Formula	Space group	Theory	Result
CsAgZrS3	Cmcm, No. 63	r2SCAN+rVV10	density 4.74 g/cm³; energy above competing phases 33 meV/atom; cohesive energy 4.57 eV/atom
CaCo3O6	Cmcm	r2SCAN	shear modulus 70 GPa; Young's modulus 178 GPa